DFT results

[DFT-PBEsol] rhombohedral InGaCrAlO6 (#146): mixing energy relative to In2CrAlO6 and Ga2CrAlO6 in the R3 structure = 14.52 meV per atom, Voigt-Reuss-Hill Poisson ratio ν_VRH = 0.290, longitudinal acoustic velocity (polycrystalline average) = 7.588 km s⁻¹, transverse acoustic velocity vT in polycrystalline form = 4.127 km s⁻¹, Debye temperature from elastic constants = 636.2 K